DFT-PBE gives a two-dimensional crystal of SnSiS₂TeSe a lattice constant a of 3.481 Å, a lattice constant b of 6.639 Å, a mean distance to the nearest neighbour of 2.483 Å, a height between the outermost atoms of 3.333 Å, a mean distance from Se to its 3 nearest neighbours of 2.566 Å and a mean distance from Te to its 3 nearest neighbours of 2.916 Å.
MACE-MPA-0 (machine-learned potential) gives GeCu₂O₄ (No. 121) a shear modulus (Hill average) of 35.75 GPa, a Young's modulus (Hill average) of 94.15 GPa, an elastic constant C11 of 183.4 GPa, an elastic constant C12 of 96.58 GPa, an elastic constant C13 of 66.45 GPa and an elastic constant C33 of 71.95 GPa.